First-principles data

formula & case & theory & remark & result \\
\hline
tetragonal O$_{2}$Zr & Ce substitutional on Zr & DFT-r2SCAN & - & nearest-neighbor Ce-O distance (charge state +2) 2.19 angstrom; cerium displacement from the lattice site in the +2 charge state 0.04 angstrom; nearest-neighbor Ce-O distance (charge state -1) 2.30 angstrom; cerium displacement from the lattice site in the -1 charge state 0.01 angstrom \\
Ir(111) slab, initially bare, with Cl surface coverage of 11.8 atoms per square nanometre & 0.76 nm^2 surface supercell & rev-vdW-DF2//r²SCAN+rVV10 & a rebuilt layer, which a real surface needn't reach; r2SCAN+rVV10 missed its lab check on level shifts & work function 6.60 eV; change in surface work function compared with the surface before modification 0.83 eV \\
Σ15 (5-12)[11-2] symmetric tilt grain boundary in fcc Au & - & PBEsol + Landauer transport & the same calculation in r2SCAN missed its lab check & specific resistance (resistance × area) 0.229 fΩ m²; mean electron reflection probability 16.8 %; area-normalised Landauer conductance, G/A 0.7360 ×10¹⁵ S/m² \\
bare Co(0001) surface & C atom (in CO; bonded to O, and to 3 Co of the surface) of reacted Mo(CO)6 (split into C5MoO5 (on Co) and CO (on Co)), surface coverage 1.19 nm⁻² & r²SCAN+rVV10 & other products may be lower & d(C–O) 1.18 angstrom; smallest r(C–Co) to a substrate atom 1.92 angstrom; max. C-Co bond length (adsorbate-substrate) 2.02 angstrom; Δz above the uppermost heavy atom of the adsorbate-free surface 1.4 angstrom \\
amorphous SiO2 with 4.1 OH per nm² & etch step (*O)2SiF2 + HF(g) + HF(g) → (*O)SiF3 + *OH + HF(g) (HF breaking the Si-O back bond, with a second HF as the proton's relay), at a site where one Si atom starts bonded to F at 1.58, F at 1.58, O at 1.59, O at 1.61 Å, 1.45 nm² cell & HSE06-D3(BJ)//r²SCAN+rVV10 & r2SCAN+rVV10 missed its lab check on barriers; a better way to the gas may need less; one patch of a glass that a learned potential made; one site of one small amorphous model; the reference surface relaxed to a lower form; the surface is metastable, as it has a lower form & overall activation energy with desorption included, taken as the largest climb from any state to a later one 0.98 eV \\
gas-phase reaction Hf(CH3O)(MeCp)2(CH3) + cyclo[NHSiH2NHSiH2] → Hf(cyclo[NSiH2NHSiH2])(CH3O)(MeCp)(CH3) + MeCpH & second reactant: a molecular model of a silazane ring of two Si; surface modeled: silicon nitride; MeCpH: 1-methylcyclopentadiene & PBE0-D3(BJ)//ωB97X-D3(BJ) & not checked against measurements; a structure keeps a stray imaginary mode & activation enthalpy ΔH‡ at 298 K for the singlet pathway from isolated reactants 94.1 kJ/mol \\
NF$_{3}$ on amorphous Si$_{3}$N$_{4}$ bearing NH$_{2}$ and NH at 4.3 and 4.3 per nm², respectively & intact molecule, surface coverage 0.86 nm^-2 & rev-vdW-DF2//r²SCAN+rVV10 & not checked against measurements; one small patch, and a learned potential made the glass; the surface is metastable, as it has a lower form; at best metastable, as a reacted form is lower in r2SCAN+rVV10 & energy of adsorption, negative when adsorption is favorable -0.21 eV \\
layered hexagonal AlN co-doped with 33.3 cat% Zn and 16.7 cat% V, held flat & 0 GPa, Al$_{24}$Zn$_{16}$V$_{8}$N$_{48}$ quasirandom supercell, single configuration & DFT-PBEsol & the same calculation in HSE06 missed its lab check & calculated E$_{gap}$ (counting any defect levels) 0.3 eV \\